First-principles data

Formula & Symmetry & Case & Theory & Result \\
\hline
triclinic Ag$_8$Cu(001) slab & P$\bar{1}$ & 18.3 Å slab & r²SCAN & density of states within about 0.2 eV of the Fermi level 0.269 states/eV per atom \\
tetragonal PtAu$_2$Zn & P4mm & Al substitutional on Zn, 1 of 8 replaced & r²SCAN & substitution energy -0.98 eV \\
monoclinic V$_3$Mo$_8$ & C2/m & Nb substitutional on vanadium (site 2 of 2), 1 of 9 replaced & r2SCAN+rVV10 & density of states within about 0.4 eV of the Fermi level 0.536 states/eV per atom \\
LuRe2 & P63/mmc & (10-10) surface, 13.8 Å film & PBEsol & work function 3.53 eV \\